First-principles data

| Compound | System | Functional | Remark | Result |
|---|---|---|---|---|
| clean C54 TiSi$_2$(001) surface | F atom (bonded to Ti of the surface; one of 2 alike) of reacted F2 (split into 2 × F (on Ti)), adsorbate coverage of 0.64 per nm² | RPBE ΔSCF on r2SCAN+rVV10 geometries | not checked against measurements; the thin slab distorts; the surface is metastable, as it has a lower form; other products may be lower | change in F 1s binding energy from that of F bonded to F in F$_2$ vapour, after adding the surface's pre-adsorption work function -9.27 eV |
| bare RuAl(110) | F atom (bonded to Ti, and to Ru of the surface) of intact adsorbed TiF4, coverage 1.00 per nm² | r2SCAN ΔSCF on r2SCAN+rVV10 geometries | not checked against measurements | BE(F 1s) + Φ(adsorbate-free surface) − BE(F 1s, F bonded to Ti in TiF$_4$ gas) -4.12 eV; initial-state contribution to the F 1s core-level shift relative to F bonded to Ti in gas-phase TiF$_4$, with the work function of the adsorbate-free surface added -1.12 eV; electronic relaxation part of the work-function-corrected fluorine 1s XPS shift vs. F attached to Ti in TiF$_4$ vapour (Φ of the adsorbate-free surface added) -3.00 eV |